{"compound": "NiCu2Zn", "space_group": "I-4m2", "method": "r2SCAN", "mean Bader effective charge QB of Ni [e]": -0.16, "mean Bader effective charge QB of Cu [e]": -0.05, "mean Bader effective charge QB of Zn [e]": 0.26}
{"compound": "orthorhombic Fe6 Ni1 V5", "space_group": "No. 71", "method": "r2SCAN", "mean Bader effective charge QB of V [e]": 0.82, "mean Bader effective charge QB of Fe [e]": -0.59, "mean Bader effective charge QB of Ni [e]": -0.54}
{"compound": "hexagonal Cr3 Rb1 S3", "space_group": "No. 176", "method": "r2SCAN", "mean Bader effective charge QB of Rb [e]": 0.84, "mean Bader effective charge QB of Cr [e]": 0.91, "mean Bader effective charge QB of S [e]": -1.19}
{"compound": "monoclinic C18H16FNO2", "space_group": "No. 4", "method": "r2SCAN+rVV10", "mean Bader effective charge QB of C [e]": 0.11, "mean Bader effective charge QB of H [e]": 0.15, "mean Bader effective charge QB of O [e]": -1.28, "mean Bader effective charge QB of N [e]": -1.21, "mean Bader effective charge QB of F [e]": -0.69}
{"compound": "tetragonal Al5 Co1 Ni4", "space_group": "No. 123", "method": "r2SCAN", "mean Bader effective charge QB of Co [e]": -2.13, "mean Bader effective charge QB of Ni [e]": -1.86, "mean Bader effective charge QB of Al [e]": 1.91}
{"compound": "monoclinic Cu2 S3 Ti1", "space_group": "No. 11", "method": "r2SCAN+rVV10", "mean Bader effective charge QB of Cu [e]": 0.45, "mean Bader effective charge QB of Ti [e]": 1.73, "mean Bader effective charge QB of S [e]": -0.87}
{"compound": "tetragonal Cs2 P1 Sb1 Yb2", "space_group": "No. 99", "method": "r2SCAN+rVV10", "mean Bader effective charge QB of Cs [e]": 0.65, "mean Bader effective charge QB of Yb [e]": 1.30, "mean Bader effective charge QB of Sb [e]": -1.90, "mean Bader effective charge QB of P [e]": -1.99}
{"compound": "rhombohedral Co1 Fe1 La6 Mg2", "space_group": "No. 160", "method": "r2SCAN", "mean Bader effective charge QB of La [e]": 0.77, "mean Bader effective charge QB of Mg [e]": -1.01, "mean Bader effective charge QB of Fe [e]": -1.23, "mean Bader effective charge QB of Co [e]": -1.38}
{"compound": "tetragonal As1 Hf1 Ni1 O6", "space_group": "No. 102", "method": "r2SCAN+U", "mean Bader effective charge QB of Ni [e]": 1.50, "mean Bader effective charge QB of Hf [e]": 2.74, "mean Bader effective charge QB of As [e]": 2.91, "mean Bader effective charge QB of O [e]": -1.19}
{"compound": "TlB3O5", "space_group": "P212121", "method": "r2SCAN", "mean Bader effective charge QB of Tl [e]": 0.83, "mean Bader effective charge QB of B [e]": 2.43, "mean Bader effective charge QB of O [e]": -1.63}
{"compound": "monoclinic (C2H6OS)(CHBr3)", "space_group": "No. 9", "method": "r2SCAN+rVV10", "mean Bader effective charge QB of C [e]": -0.17, "mean Bader effective charge QB of H [e]": 0.10, "mean Bader effective charge QB of O [e]": -1.33, "mean Bader effective charge QB of S [e]": 1.28, "mean Bader effective charge QB of Br [e]": -0.04}
{"compound": "Sr2ZrSnO6", "space_group": "Fm-3m", "method": "r2SCAN", "mean Bader effective charge QB of Sr [e]": 1.65, "mean Bader effective charge QB of Zr [e]": 2.65, "mean Bader effective charge QB of Sn [e]": 2.60, "mean Bader effective charge QB of O [e]": -1.42}
{"compound": "Zr2Ti4In3N3", "space_group": "C2/c", "method": "r2SCAN", "mean Bader effective charge QB of Zr [e]": 1.51, "mean Bader effective charge QB of Ti [e]": 1.39, "mean Bader effective charge QB of In [e]": -0.91, "mean Bader effective charge QB of N [e]": -1.96}
{"compound": "orthorhombic Ge3 V12 W1", "space_group": "No. 47", "method": "r2SCAN", "mean Bader effective charge QB of V [e]": 0.48, "mean Bader effective charge QB of W [e]": -1.66, "mean Bader effective charge QB of Ge [e]": -1.39}
{"compound": "tetragonal Ge3 La2 Pd4 Sn1", "space_group": "No. 115", "method": "r2SCAN", "mean Bader effective charge QB of La [e]": 1.62, "mean Bader effective charge QB of Pd [e]": -0.78, "mean Bader effective charge QB of Sn [e]": 0.25, "mean Bader effective charge QB of Ge [e]": -0.12}
{"compound": "Mn2Pd9Al", "space_group": "P4/mmm", "method": "r2SCAN", "mean Bader effective charge QB of Mn [e]": 0.97, "mean Bader effective charge QB of Pd [e]": -0.41, "mean Bader effective charge QB of Al [e]": 1.77}
{"compound": "orthorhombic Au8 In2 Zn3", "space_group": "No. 65", "method": "r2SCAN", "mean Bader effective charge QB of Au [e]": -0.44, "mean Bader effective charge QB of Zn [e]": 0.63, "mean Bader effective charge QB of In [e]": 0.83}
{"compound": "monoclinic As4 Ni3 Pd1 Ti3", "space_group": "No. 6", "method": "r2SCAN", "mean Bader effective charge QB of Ti [e]": 1.45, "mean Bader effective charge QB of Ni [e]": -0.16, "mean Bader effective charge QB of Pd [e]": -0.56, "mean Bader effective charge QB of As [e]": -0.83}
{"compound": "hexagonal F1 Gd3 O12 Se4", "space_group": "No. 186", "method": "r2SCAN", "mean Bader effective charge QB of Gd [e]": 2.30, "mean Bader effective charge QB of Se [e]": 2.08, "mean Bader effective charge QB of O [e]": -1.20, "mean Bader effective charge QB of F [e]": -0.81}
{"compound": "Rb2LaBiTe4", "space_group": "P2/m", "method": "r2SCAN+rVV10", "mean Bader effective charge QB of Rb [e]": 0.78, "mean Bader effective charge QB of La [e]": 1.76, "mean Bader effective charge QB of Bi [e]": 0.91, "mean Bader effective charge QB of Te [e]": -1.06}
{"compound": "tetragonal Ga4 Pd3 Y1", "space_group": "No. 123", "method": "r2SCAN", "mean Bader effective charge QB of Y [e]": 1.81, "mean Bader effective charge QB of Pd [e]": -1.10, "mean Bader effective charge QB of Ga [e]": 0.37}
{"compound": "tetragonal Cr1 Fe3 Pt12", "space_group": "No. 123", "method": "r2SCAN", "mean Bader effective charge QB of Cr [e]": 1.17, "mean Bader effective charge QB of Fe [e]": 1.05, "mean Bader effective charge QB of Pt [e]": -0.36}
{"compound": "orthorhombic As1 Li2 S4 Sb1", "space_group": "No. 74", "method": "r2SCAN", "mean Bader effective charge QB of Li [e]": 0.90, "mean Bader effective charge QB of Sb [e]": 1.32, "mean Bader effective charge QB of As [e]": 0.94, "mean Bader effective charge QB of S [e]": -1.02}
{"compound": "monoclinic Cu1 Hg1 I2", "space_group": "No. 10", "method": "r2SCAN+rVV10", "mean Bader effective charge QB of Cu [e]": 0.38, "mean Bader effective charge QB of Hg [e]": 0.29, "mean Bader effective charge QB of I [e]": -0.33}